GLLB-SC gives β-GaN ([110] axis strained uniaxially by +1.6%) a mean electron mass of 0.18 m_e. When unstrained GaN (zincblende, F-43m) is measured, the electron mass is 0.15 m_e.

DFT (r2SCAN) gives tetragonal Ta4Os2NiPdSn4 (I-4) (biaxially strained by +3% in the (001) plane, cell otherwise fixed) a mean electron mass of 0.79 m_e.